Calculated properties

## thermal ALD of Pt on Pt(111) from Pt(MeCp)(CH3)3, then O3, then H2, doses: 10 Pa for 2 s then 100 Pa for 10 s then 100 Pa for 10 s, with 5 s purges
a mean-field microkinetic model on RPBE//rev-vdW-DF2 (worse than guessing on published processes) results
remark: this model missed its lab check; the model has no sink for the precursor's carbon, so any that stays limits growth; etching; that may be false, as this functional puts deposition too far uphill; etching may be this functional's error
net Pt gain per ALD cycle at a substrate temperature of 400 °C: -6.2e+06 atoms/nm²